Calculated properties

1. HfNbCN [P4/mmm]: PET-OMat-S (machine-learned potential) enthalpy of formation -1.1 eV per atom
2. orthorhombic cobalt aluminide (CoAl) [No. 74]: MEAM (force field) average volume per atom 13 A^3/atom
3. SiP2O7 [P21/c]: revPBE (remark: doubtful: it includes the strain energy of another functional's geometry) enthalpy of formation -1.9 eV per atom
4. trigonal BiGa3Al2N6 [No. 156]: PET-MAD-S 1.6 (machine-learned potential) average volume per atom 12 A^3/atom